First-principles data

With RPBE//rev-vdW-DF2, we obtain for the reaction N2H4* → 2 NH2* on Ru(0001) precovered with 1.3 (EtCp) per nm² (1.59 nm² cell) (remark: not checked against measurements) a reaction energy (each species adsorbed separately) of -2.08 eV. With optB88-vdW//rev-vdW-DF2, we obtain for the reaction C6H6* → CHCHCHCHCHCH* on Rh(111) (remark: not checked against measurements) a reaction energy (each species adsorbed separately) of 0.89 eV. With RPBE//rev-vdW-DF2, we obtain for scission of surface-bound Al(CH3)Br into surface-bound AlBr and CH3 on Mo(110) (remark: this method puts whole depositions too far uphill; a bond is so stretched that an adsorbate may be little more than its pieces) a reaction energy (each species adsorbed separately) of 0.08 eV. Calculations on the reaction [C5H13O2Si]* + Mo(PhEt)2 → [C5H13O2Si]Mo(PhEt)* + PhEt (Mo(PhEt)2 = bis(ethylbenzene)molybdenum) at a full inhibitor layer of trimethoxy(propyl)silane (bound by Si(nPr)(OMe)3 + H* → SiC5H13O2* + CH4O; 2.8 per nm²), less one molecule per cell, on a-SiO2 with an OH site density of 4.1 sites/nm² (slab cell with a surface area of 1.45 nm²) with optB88-vdW//r2SCAN+rVV10 (remark: not checked against measurements; one patch of a glass that a learned potential made; the slab has a lower form) yield a reaction energy (from the separated reactants to the separated products) of 1.70 eV. With optB88-vdW//rev-vdW-DF2, we obtain for the reaction cyclo[CH(Si)CHCHCHCH]* → (Cp)* + Si* on Si/Ti-terminated C54-TiSi2(131) (axes a < b < c) (remark: not checked against measurements) a reaction energy (each species adsorbed separately) of -1.08 eV. Calculations on the reaction H* + H* → H2(g) (recombinative desorption) at the two atoms of one dimer (Si-H and Si-H) on H-terminated Si(001)-(2×1) under +1.5% in-plane strain (lateral cell area of 2.44 nm²) with HSE06-D3(BJ)//r2SCAN+rVV10 with a CCSD(T) cluster correction (remark: not checked against measurements) yield a reaction energy (to the separated products) of 2.16 eV, a reaction energy (to the adsorbed products, before desorption) of 2.13 eV and a desorption energy of the gaseous product of 0.03 eV. Calculations on the reaction PH* → P* + H* (decomposition of an adsorbed fragment; the group's H moves to a surface Ge atom that is bonded to its site) bridging neighbouring atoms of two dimers in one row (Si and Si) on otherwise clean Si0.5Ge0.5(001)-2×1, strained to the lattice of Si (−2.0%) (2.36 nm² cell) with rev-vdW-DF2//r2SCAN+rVV10 (remark: not checked against measurements; one random arrangement of the alloy; the reference surface relaxed to a lower form) yield a reaction energy of 0.49 eV and a reaction energy (to the product, at the best site found) of -0.31 eV. Calculations on the reaction [C2H5O]* + Hf(NMe2)4 → NMe2* + [C2H5O]Hf(NMe2)3 (Hf(NMe2)4 = tetrakis(dimethylamido)hafnium) at a full inhibitor layer of ethanol (bound by EtOH → C2H5O* + ½ H2; 4.7 per nm²) on bare Cu(111) surface (slab cell with a surface area of 1.48 nm²) with optB88-vdW//r2SCAN+rVV10 (remark: not checked against measurements; the separated products may be too high) yield a reaction energy (from the separated reactants to the separated products) of 0.16 eV. With r2SCAN+rVV10//rev-vdW-DF2, we obtain for scission of a ring bond in cyclo[CH(O)CHCHCHCH]*, yielding CHCHCHCHCHO*, on Co(0001) (remark: not checked against measurements) a reaction energy (each species adsorbed separately) of 0.03 eV. Calculations on the reaction [C6H5S]* + Ru(tmm)(CO)3 → [C6H5S]Ru(tmm)(CO)2* + CO (Ru(tmm)(CO)3 = tricarbonyl(trimethylenemethane)ruthenium) at a full inhibitor layer of benzenethiol (bound by PhSH → C6H5S* + ½ H2; 2.8 per nm²) on bare TiN(100) slab (slab cell with a surface area of 1.78 nm²) with r2SCAN+rVV10 (remark: not checked against measurements; the separated products may be too high) yield a reaction energy (from the separated reactants to the separated products) of 0.85 eV. Calculations on the reaction Ru(dmbd)(CO)* → Ru(CO)* + dmbd* on Al-terminated RuAl(100) (dmbd: 2,3-dimethylbutadiene) with r2SCAN+rVV10//rev-vdW-DF2 (remark: this method puts whole depositions too far uphill) yield a reaction energy (each species adsorbed separately) of 1.35 eV. With r2SCAN+rVV10//rev-vdW-DF2, we obtain for the reaction CH3C(CH2)N* → CH3C(CH)N* + H* on Al/Ni-terminated NiAl(110) (remark: not checked against measurements) a reaction energy (each species adsorbed separately) of -0.02 eV. With r2SCAN+rVV10//rev-vdW-DF2, we obtain for the loss of one Cl atom from adsorbed SiCl3 to the W(110) surface, leaving SiCl2* and Cl* (remark: not checked against measurements) a reaction energy (each species adsorbed separately) of -0.97 eV. With rev-vdW-DF2, we obtain for bond scission in SiI2N(CH3)2* yielding SiIN(CH3)2* + I* on hexagonal MoSi2(10-11) terminated by Si atoms (remark: not checked against measurements; the surface itself rearranges) a reaction energy (each species adsorbed separately) of -0.94 eV. With r2SCAN+rVV10, we obtain for the reaction C4H10O3P* + H2O → BuPO3H2 + OH* at a full inhibitor layer of butylphosphonic acid (bound by BuPO3H2 + OH* → PC4H10O3* + H2O; 4.5 per nm²) on hydroxylated monoclinic ZrO2(-111) with 4.5 bridging OH nm⁻² (slab cell with a surface area of 1.33 nm²) (remark: this method missed its lab check on layers' densities and losses; other bonds change too; the reference surface relaxed to a lower form) a reaction energy (from the separated reactants to the separated products) of 1.90 eV and a desorption energy of the gaseous product of 1.58 eV. With rev-vdW-DF2//r2SCAN+rVV10, we obtain for the reaction O-H* + Ru(EtCp)2 → O-Ru(EtCp)* + EtCpH (Ru(EtCp)2 = bis(ethylcyclopentadienyl)ruthenium) at a full inhibitor layer of acetic acid (bound by AcOH + OH* → C2H3O2* + H2O; 5.4 per nm²), less one molecule per cell, on a-Al2O3 with an OH site density of 7.2 sites/nm² (slab cell with a surface area of 1.11 nm²) (remark: not checked against measurements; one patch of a glass that a learned potential made; the reference layer relaxed to a lower form; the slab has a lower form) a reaction energy (from the separated reactants to the adsorbed products) of 1.29 eV and a reaction energy (from the separated reactants to the separated products) of 1.98 eV. With optB88-vdW//rev-vdW-DF2, we obtain for the Al(CH3)BrCl* → AlBrCl* + CH3* step on the Al-terminated (110) facet of γ-TiAl (remark: this method puts whole depositions too far uphill) a reaction energy (each species adsorbed separately) of 0.30 eV. Calculations on the Langmuir–Hinshelwood reaction of H2O* with O* giving 2 OH* on Co/Si-terminated CoSi(100) with rev-vdW-DF2 (remark: not checked against measurements) yield a reaction energy (each species adsorbed separately) of -0.58 eV.